Calculated properties

When H_i diffusion in diamond-cubic germanium (path: the lowest for long-range travel, charge -1) is calculated with DFT-PBEsol (remark: the same calculation in r2SCAN missed its lab check), the lowest principal component of the activation elastic dipole tensor, transition state minus the orientation average of the ground state (positive if the crystal expands) is -1.0 eV, the intermediate principal value of the saddle-point elastic dipole tensor relative to the orientation-averaged ground state (positive = expansive) is 2.0 eV and the largest principal value of the saddle-point elastic dipole tensor relative to the orientationally averaged ground-state dipole tensor (positive for lattice expansion) is 2.0 eV.

When Al migration by the interstitial mechanism in beta-Si3N4 in P63/m (path: the lowest for long-range travel along one line, charge +3) is calculated with DFT-r2SCAN (remark: not checked against measurements), the lowest principal component of the activation elastic dipole tensor, transition state minus the orientation average of the ground state (positive if the crystal expands) is -0.6 eV, the intermediate principal value of the saddle-point elastic dipole tensor relative to the orientation-averaged ground state (positive = expansive) is 2.0 eV and the largest principal value of the saddle-point elastic dipole tensor relative to the orientationally averaged ground-state dipole tensor (positive for lattice expansion) is 2.0 eV.

We ran DFT-r2SCAN on C migration by the interstitial mechanism in rutile GeO2 in P42/mnm (path: the lowest for long-range travel, charge +2) (remark: not checked against measurements) and found that its lowest principal component of the activation elastic dipole tensor, transition state minus the orientation average of the ground state (positive if the crystal expands) is -3.7 eV, its intermediate principal value of the saddle-point elastic dipole tensor relative to the orientation-averaged ground state (positive = expansive) is -0.6 eV and its largest principal value of the saddle-point elastic dipole tensor relative to the orientationally averaged ground-state dipole tensor (positive for lattice expansion) is 12.5 eV.

When O migration by the interstitial mechanism in wurtzite GaN in P63mc (path: the lowest for long-range travel within one plane, charge 0) is calculated with DFT-r2SCAN (remark: a rival form or path lies close; not checked against measurements), the lowest principal component of the activation elastic dipole tensor, transition state minus the orientation average of the ground state (positive if the crystal expands) is -9.7 eV, the intermediate principal value of the saddle-point elastic dipole tensor relative to the orientation-averaged ground state (positive = expansive) is 2.4 eV and the largest principal value of the saddle-point elastic dipole tensor relative to the orientationally averaged ground-state dipole tensor (positive for lattice expansion) is 6.7 eV.

When Ar_i diffusion in monoclinic hafnium oxide in #14 (path: the lowest for long-range travel within one plane, charge 0) is calculated with DFT-HSE06 (remark: not checked against measurements), the lowest principal component of the activation elastic dipole tensor, transition state minus the orientation average of the ground state (positive if the crystal expands) is -1.8 eV, the intermediate principal value of the saddle-point elastic dipole tensor relative to the orientation-averaged ground state (positive = expansive) is 14.7 eV and the largest principal value of the saddle-point elastic dipole tensor relative to the orientationally averaged ground-state dipole tensor (positive for lattice expansion) is 27.5 eV.

When Pd migration by the interstitial mechanism in C in Fd-3m (path: the lowest for long-range travel, charge 0) is calculated with DFT-r2SCAN (remark: this method missed its lab check), the lowest principal component of the activation elastic dipole tensor, transition state minus the orientation average of the ground state (positive if the crystal expands) is -37.1 eV, the intermediate principal value of the saddle-point elastic dipole tensor relative to the orientation-averaged ground state (positive = expansive) is -4.8 eV and the largest principal value of the saddle-point elastic dipole tensor relative to the orientationally averaged ground-state dipole tensor (positive for lattice expansion) is 42.6 eV.

We ran DFT-PBEsol on B_i diffusion in copper in #225 (path: the lowest for long-range travel) (remark: this method missed its lab check) and found that its lowest principal component of the activation elastic dipole tensor, transition state minus the orientation average of the ground state (positive if the crystal expands) is -6.3 eV, its intermediate principal value of the saddle-point elastic dipole tensor relative to the orientation-averaged ground state (positive = expansive) is -1.2 eV and its largest principal value of the saddle-point elastic dipole tensor relative to the orientationally averaged ground-state dipole tensor (positive for lattice expansion) is 12.5 eV.

When Cl_i diffusion in zinc-blende silicon carbide (path: the lowest for long-range travel, charge +1) is calculated with DFT-HSE06 (remark: a rival form or path lies close; not checked against measurements), the lowest principal component of the activation elastic dipole tensor, transition state minus the orientation average of the ground state (positive if the crystal expands) is -11.8 eV, the intermediate principal value of the saddle-point elastic dipole tensor relative to the orientation-averaged ground state (positive = expansive) is 5.8 eV and the largest principal value of the saddle-point elastic dipole tensor relative to the orientationally averaged ground-state dipole tensor (positive for lattice expansion) is 10.2 eV.

When F migration by the interstitial mechanism in cubic Sc2O3 in Ia-3 (path: the lowest for long-range travel, charge -1) is calculated with DFT-r2SCAN (remark: not checked against measurements), the lowest principal component of the activation elastic dipole tensor, transition state minus the orientation average of the ground state (positive if the crystal expands) is -1.4 eV, the intermediate principal value of the saddle-point elastic dipole tensor relative to the orientation-averaged ground state (positive = expansive) is -0.5 eV and the largest principal value of the saddle-point elastic dipole tensor relative to the orientationally averaged ground-state dipole tensor (positive for lattice expansion) is 6.1 eV.

We ran DFT-PBEsol on C migration by the interstitial mechanism in C54 TiSi2 in Fddd (path: the lowest for long-range travel along one line) (remark: a rival form or path lies close; not checked against measurements) and found that its lowest principal component of the activation elastic dipole tensor, transition state minus the orientation average of the ground state (positive if the crystal expands) is -13.4 eV, its intermediate principal value of the saddle-point elastic dipole tensor relative to the orientation-averaged ground state (positive = expansive) is 6.1 eV and its largest principal value of the saddle-point elastic dipole tensor relative to the orientationally averaged ground-state dipole tensor (positive for lattice expansion) is 17.7 eV.

We ran DFT-PBEsol on Hf migration by the vacancy mechanism in α-Al2O3 in R-3c (path: the lowest for long-range travel within one plane, on Al's site, paired with a vacancy of Al, charge -2) (remark: not checked against measurements) and found that its lowest principal component of the activation elastic dipole tensor, transition state minus the orientation average of the ground state (positive if the crystal expands) is -0.7 eV, its intermediate principal value of the saddle-point elastic dipole tensor relative to the orientation-averaged ground state (positive = expansive) is 2.4 eV and its largest principal value of the saddle-point elastic dipole tensor relative to the orientationally averaged ground-state dipole tensor (positive for lattice expansion) is 18.7 eV.

We ran DFT-r2SCAN on P migration by the interstitial mechanism in wurtzite AlN in P63mc (path: the lowest for long-range travel, charge -1) (remark: not checked against measurements) and found that its lowest principal component of the activation elastic dipole tensor, transition state minus the orientation average of the ground state (positive if the crystal expands) is -5.4 eV, its intermediate principal value of the saddle-point elastic dipole tensor relative to the orientation-averaged ground state (positive = expansive) is -4.8 eV and its largest principal value of the saddle-point elastic dipole tensor relative to the orientationally averaged ground-state dipole tensor (positive for lattice expansion) is 13.0 eV.

When migration of the Nb_Zr–V_Zr pair in monoclinic zirconia in #14 (path: the lowest for long-range travel along one line, charge -3) is calculated with DFT-HSE06 (remark: a rival form or path lies close; not checked against measurements), the lowest principal component of the activation elastic dipole tensor, transition state minus the orientation average of the ground state (positive if the crystal expands) is -7.5 eV, the intermediate principal value of the saddle-point elastic dipole tensor relative to the orientation-averaged ground state (positive = expansive) is 8.9 eV and the largest principal value of the saddle-point elastic dipole tensor relative to the orientationally averaged ground-state dipole tensor (positive for lattice expansion) is 13.6 eV.

When Cu_i diffusion in rhombohedral lanthanum aluminate (path: the lowest for long-range travel, charge +2) is calculated with DFT-PBEsol (remark: rough, as the host's stress is far from linear; the supercell may bias an open shell's anisotropy; depends on the cell's size; not checked against measurements), the lowest principal component of the activation elastic dipole tensor, transition state minus the orientation average of the ground state (positive if the crystal expands) is -9.8 eV, the intermediate principal value of the saddle-point elastic dipole tensor relative to the orientation-averaged ground state (positive = expansive) is -6.3 eV and the largest principal value of the saddle-point elastic dipole tensor relative to the orientationally averaged ground-state dipole tensor (positive for lattice expansion) is 29.8 eV.

We ran DFT-r2SCAN on Si migration by the interstitial mechanism in zinc-blende GaAs in F-43m (path: the lowest for long-range travel, charge +2) (remark: this method missed its lab check) and found that its lowest principal component of the activation elastic dipole tensor, transition state minus the orientation average of the ground state (positive if the crystal expands) is -7.5 eV, its intermediate principal value of the saddle-point elastic dipole tensor relative to the orientation-averaged ground state (positive = expansive) is -1.1 eV and its largest principal value of the saddle-point elastic dipole tensor relative to the orientationally averaged ground-state dipole tensor (positive for lattice expansion) is 14.8 eV.

When Ti migration by the vacancy mechanism in W in Im-3m (path: the lowest for long-range travel, on W's site, paired with a vacancy of W) is calculated with RPBE (remark: a rival form or path lies close; the same calculation in PBEsol missed its lab check), the lowest principal component of the activation elastic dipole tensor, transition state minus the orientation average of the ground state (positive if the crystal expands) is -3.8 eV, the intermediate principal value of the saddle-point elastic dipole tensor relative to the orientation-averaged ground state (positive = expansive) is 4.9 eV and the largest principal value of the saddle-point elastic dipole tensor relative to the orientationally averaged ground-state dipole tensor (positive for lattice expansion) is 5.4 eV.

We ran DFT-PBEsol on migration of the Au_Ag–V_Ag pair in silver in #225 (path: the lowest for long-range travel) (remark: a rival form or path lies close; this method missed its lab check) and found that its lowest principal component of the activation elastic dipole tensor, transition state minus the orientation average of the ground state (positive if the crystal expands) is 0.1 eV, its intermediate principal value of the saddle-point elastic dipole tensor relative to the orientation-averaged ground state (positive = expansive) is 0.3 eV and its largest principal value of the saddle-point elastic dipole tensor relative to the orientationally averaged ground-state dipole tensor (positive for lattice expansion) is 6.1 eV.

We ran DFT-PBEsol on Cu migration by the vacancy mechanism in CaF2 in Fm-3m (path: the lowest for long-range travel, on Ca's site, paired with a vacancy of Ca, charge -2) (remark: a rival form or path lies close; the supercell may bias an open shell's anisotropy; not checked against measurements) and found that its lowest principal component of the activation elastic dipole tensor, transition state minus the orientation average of the ground state (positive if the crystal expands) is -0.8 eV, its intermediate principal value of the saddle-point elastic dipole tensor relative to the orientation-averaged ground state (positive = expansive) is 5.2 eV and its largest principal value of the saddle-point elastic dipole tensor relative to the orientationally averaged ground-state dipole tensor (positive for lattice expansion) is 13.3 eV.

We ran DFT-HSE06 on Al_i diffusion in zinc-blende gallium phosphide in #216 (path: the lowest for long-range travel, charge +1) (remark: a rival form or path lies close; not checked against measurements) and found that its lowest principal component of the activation elastic dipole tensor, transition state minus the orientation average of the ground state (positive if the crystal expands) is -2.4 eV, its intermediate principal value of the saddle-point elastic dipole tensor relative to the orientation-averaged ground state (positive = expansive) is -2.4 eV and its largest principal value of the saddle-point elastic dipole tensor relative to the orientationally averaged ground-state dipole tensor (positive for lattice expansion) is 8.4 eV.

When migration of the Si_Sn–V_Sn pair in rutile tin dioxide in #136 (path: the lowest for long-range travel along one line, charge -4) is calculated with DFT-PBEsol (remark: a rival form or path lies close; not checked against measurements), the lowest principal component of the activation elastic dipole tensor, transition state minus the orientation average of the ground state (positive if the crystal expands) is -9.4 eV, the intermediate principal value of the saddle-point elastic dipole tensor relative to the orientation-averaged ground state (positive = expansive) is 4.9 eV and the largest principal value of the saddle-point elastic dipole tensor relative to the orientationally averaged ground-state dipole tensor (positive for lattice expansion) is 9.7 eV.

When migration of the O_C–V_C pair in rock-salt tantalum carbide (path: the lowest for long-range travel) is calculated with RPBE (remark: not checked against measurements), the lowest principal component of the activation elastic dipole tensor, transition state minus the orientation average of the ground state (positive if the crystal expands) is 2.8 eV, the intermediate principal value of the saddle-point elastic dipole tensor relative to the orientation-averaged ground state (positive = expansive) is 11.6 eV and the largest principal value of the saddle-point elastic dipole tensor relative to the orientationally averaged ground-state dipole tensor (positive for lattice expansion) is 20.4 eV.

When migration of the Al_Ni–V_Ni pair in orthorhombic nickel monosilicide in #62 (path: the lowest for long-range travel along one line) is calculated with DFT-r2SCAN (remark: a rival form or path lies close; not checked against measurements), the lowest principal component of the activation elastic dipole tensor, transition state minus the orientation average of the ground state (positive if the crystal expands) is -0.3 eV, the intermediate principal value of the saddle-point elastic dipole tensor relative to the orientation-averaged ground state (positive = expansive) is 7.7 eV and the largest principal value of the saddle-point elastic dipole tensor relative to the orientationally averaged ground-state dipole tensor (positive for lattice expansion) is 16.3 eV.

When C migration by the vacancy mechanism in hexagonal La2O3 in P-3m1 (path: the lowest for long-range travel within one plane, on O's site, paired with a vacancy of O, charge 0) is calculated with DFT-PBEsol (remark: a rival form or path lies close; not checked against measurements), the lowest principal component of the activation elastic dipole tensor, transition state minus the orientation average of the ground state (positive if the crystal expands) is -8.9 eV, the intermediate principal value of the saddle-point elastic dipole tensor relative to the orientation-averaged ground state (positive = expansive) is -1.5 eV and the largest principal value of the saddle-point elastic dipole tensor relative to the orientationally averaged ground-state dipole tensor (positive for lattice expansion) is 1.9 eV.

When N migration by the vacancy mechanism in diamond cubic Si in Fd-3m (path: the lowest for long-range travel, on Si's site, paired with a vacancy of Si, charge 0) is calculated with DFT-r2SCAN (remark: this method missed its lab check), the lowest principal component of the activation elastic dipole tensor, transition state minus the orientation average of the ground state (positive if the crystal expands) is -8.9 eV, the intermediate principal value of the saddle-point elastic dipole tensor relative to the orientation-averaged ground state (positive = expansive) is 9.0 eV and the largest principal value of the saddle-point elastic dipole tensor relative to the orientationally averaged ground-state dipole tensor (positive for lattice expansion) is 23.4 eV.

We ran DFT-HSE06 on Cr_i diffusion in CuAu-I ordered In0.5Ga0.5As (an ordered alloy, path: the lowest for long-range travel within one plane, charge +1) (remark: a rival form or path lies close; not checked against measurements) and found that its lowest principal component of the activation elastic dipole tensor, transition state minus the orientation average of the ground state (positive if the crystal expands) is 0.2 eV, its intermediate principal value of the saddle-point elastic dipole tensor relative to the orientation-averaged ground state (positive = expansive) is 1.7 eV and its largest principal value of the saddle-point elastic dipole tensor relative to the orientationally averaged ground-state dipole tensor (positive for lattice expansion) is 3.9 eV.

We ran DFT-HSE06 on Mg_i diffusion in hafnium silicate in #141 (path: the lowest for long-range travel along one line, charge +2) (remark: not checked against measurements) and found that its lowest principal component of the activation elastic dipole tensor, transition state minus the orientation average of the ground state (positive if the crystal expands) is -0.9 eV, its intermediate principal value of the saddle-point elastic dipole tensor relative to the orientation-averaged ground state (positive = expansive) is 2.4 eV and its largest principal value of the saddle-point elastic dipole tensor relative to the orientationally averaged ground-state dipole tensor (positive for lattice expansion) is 3.6 eV.

When B_i diffusion in beta-gallium oxide in #12 (path: the lowest for long-range travel along one line, charge +3) is calculated with DFT-HSE06 (remark: a rival form or path lies close; not checked against measurements), the lowest principal component of the activation elastic dipole tensor, transition state minus the orientation average of the ground state (positive if the crystal expands) is -6.3 eV, the intermediate principal value of the saddle-point elastic dipole tensor relative to the orientation-averaged ground state (positive = expansive) is 1.7 eV and the largest principal value of the saddle-point elastic dipole tensor relative to the orientationally averaged ground-state dipole tensor (positive for lattice expansion) is 4.5 eV.

When F migration by the interstitial mechanism in zinc-blende AlAs in F-43m (path: the lowest for long-range travel, charge -1) is calculated with DFT-HSE06 (remark: not checked against measurements), the lowest principal component of the activation elastic dipole tensor, transition state minus the orientation average of the ground state (positive if the crystal expands) is -3.6 eV, the intermediate principal value of the saddle-point elastic dipole tensor relative to the orientation-averaged ground state (positive = expansive) is -3.5 eV and the largest principal value of the saddle-point elastic dipole tensor relative to the orientationally averaged ground-state dipole tensor (positive for lattice expansion) is 9.4 eV.

We ran DFT-PBEsol on Nb migration by the vacancy mechanism in rock-salt TiN in Fm-3m (path: the lowest for long-range travel, on Ti's site, paired with a vacancy of Ti) (remark: not checked against measurements) and found that its lowest principal component of the activation elastic dipole tensor, transition state minus the orientation average of the ground state (positive if the crystal expands) is -4.8 eV, its intermediate principal value of the saddle-point elastic dipole tensor relative to the orientation-averaged ground state (positive = expansive) is 4.7 eV and its largest principal value of the saddle-point elastic dipole tensor relative to the orientationally averaged ground-state dipole tensor (positive for lattice expansion) is 30.7 eV.

We ran DFT-r2SCAN on F_i diffusion in c-boron nitride (path: the lowest for long-range travel, charge -1) (remark: depends on the cell's size; not checked against measurements) and found that its lowest principal component of the activation elastic dipole tensor, transition state minus the orientation average of the ground state (positive if the crystal expands) is -19.0 eV, its intermediate principal value of the saddle-point elastic dipole tensor relative to the orientation-averaged ground state (positive = expansive) is -14.3 eV and its largest principal value of the saddle-point elastic dipole tensor relative to the orientationally averaged ground-state dipole tensor (positive for lattice expansion) is 47.6 eV.

We ran DFT-r2SCAN on Zn_i diffusion in cuprite cuprous oxide (path: the lowest for long-range travel, charge 0) (remark: a rival form or path lies close; not checked against measurements) and found that its lowest principal component of the activation elastic dipole tensor, transition state minus the orientation average of the ground state (positive if the crystal expands) is 0.0 eV, its intermediate principal value of the saddle-point elastic dipole tensor relative to the orientation-averaged ground state (positive = expansive) is 3.2 eV and its largest principal value of the saddle-point elastic dipole tensor relative to the orientationally averaged ground-state dipole tensor (positive for lattice expansion) is 7.1 eV.

When Fe_i diffusion in α-quartz silica in #154 (path: the lowest for long-range travel along one line, charge +1) is calculated with DFT-HSE06 (remark: the supercell may bias an open shell's anisotropy; not checked against measurements), the lowest principal component of the activation elastic dipole tensor, transition state minus the orientation average of the ground state (positive if the crystal expands) is -3.3 eV, the intermediate principal value of the saddle-point elastic dipole tensor relative to the orientation-averaged ground state (positive = expansive) is -1.2 eV and the largest principal value of the saddle-point elastic dipole tensor relative to the orientationally averaged ground-state dipole tensor (positive for lattice expansion) is 1.3 eV.